{"compound": "monoclinic AgTeSe4", "space_group": "P2/c", "method": "r²SCAN+rVV10", "ρλ product along the least favorable axis [×10⁻¹⁶ Ω m²]": 88.8}
{"compound": "Ti3Si", "space_group": "Cmcm", "method": "r2SCAN", "magnetic moment [μ_B/atom]": 0.0}
{"compound": "orthorhombic Pd2PtCu4", "space_group": "Immm", "method": "r2SCAN", "optical reflectivity R at 450 nm [%]": 56, "optical reflectivity R at 550 nm [%]": 61, "optical reflectivity R at 633 nm [%]": 63, "optical reflectivity R at 650 nm [%]": 64}
{"compound": "TlFe2I8", "space_group": "C2/m", "method": "r²SCAN+U+rVV10", "magnetic moment [μ_B/atom]": 0.0}
{"compound": "cubic double perovskite Ba2CaOsO6", "method": "r2SCAN", "Js [T]": 0.16, "spin polarization ratio at the Fermi level [%]": 100}
{"compound": "PrRu2Si2", "space_group": "I4/mmm", "method": "r2SCAN", "interband ε2 at 3 eV": 11, "interband ε2 at 5 eV": 10}
{"compound": "rhombohedral Sr2MgPtO6", "space_group": "R-3", "method": "HSE06", "calculated energy band gap [eV]": 0.4}
{"compound": "monoclinic Ba8PdPtAg2", "space_group": "P2/m", "method": "r2SCAN", "compression modulus [GPa]": 16}
{"compound": "urusovite CuAlO(AsO4)", "method": "r2SCAN", "zz component of the Cu electric-field-gradient tensor in its principal axis system [×10²¹ V/m²]": -13.5, "electric field gradient asymmetry η at the copper nucleus": 0.25, "magnitude of the Cu quadrupole coupling constant [MHz]": 71.8, "max. NQR freq. (Cu) [MHz]": 36.3, "zz component of the Al electric-field-gradient tensor in its principal axis system [×10²¹ V/m²]": -1.09, "electric field gradient asymmetry η at the aluminum nucleus": 0.78}
{"compound": "monoclinic Y3Pd2Zn4", "space_group": "C2/m", "method": "r2SCAN", "stiffness coefficient c11 [GPa]": 108, "stiffness coefficient c12 [GPa]": 74.7, "stiffness coefficient c13 [GPa]": 59.8, "stiffness coefficient c22 [GPa]": 144, "stiffness coefficient c23 [GPa]": 74.3, "stiffness coefficient c33 [GPa]": 108}
{"compound": "orthorhombic La3Mg4Rh4", "space_group": "Immm", "method": "r2SCAN", "shear modulus μ [GPa]": 22.7, "tensile modulus [GPa]": 61.9, "Poisson's ratio σ": 0.36, "crystal density [g cm⁻³]": 6.47, "inverse volume compressibility [GPa]": 74.7, "elastic anisotropy index Aᵁ": 0.73}
{"compound": "triclinic SrAg2NpCl8", "space_group": "P-1", "method": "r²SCAN+rVV10", "V/N [Å³ per atom]": 27}